Simulation summary

Within N12, Ba2N2Br in C2/c (-2.4% uniaxial strain along [100], other dimensions held) is found to have a theoretical band gap of 0.00 eV.